{"compound": "HfTe2", "space_group": "P63mc, No. 186", "method": "DFT (r2SCAN)", "remark": "doubtful: it includes the strain energy of another functional's geometry", "formation energy from the elements [eV atom⁻¹]": -0.99}